crystal; space group; functional; result
ThPoSe; Pnma; r2SCAN+rVV10; centroid of the occupied Se 4p PDOS (E_VBM = 0) -3.51 eV
ZrRuGa; P-62m; r²SCAN; "Bader partial charge averaged over Zr sites 1.60 e; Bader partial charge averaged over Ru sites -1.03 e; Bader partial charge averaged over Ga sites -0.57 e"